First-principles data

Task: estimate the DFT (PBEsol) result for tetragonal Cu1 Fe2 O6 Sr3 (P4/mmm) (+2.25% strain applied along the [100] axis).
Answer: net magnetic moment 0.6 μB per atom